r2SCAN gives Ru at the Rh Σ3 (112)[1-10] symmetric tilt GB (fcc) (Rh-site substitution at the site of greatest compression, GB area per solute 0.71 nm²) (remark: this method missed its lab check) an energy of the segregated solute minus that of the solute on a substitutional site in bulk Rh of -0.02 eV.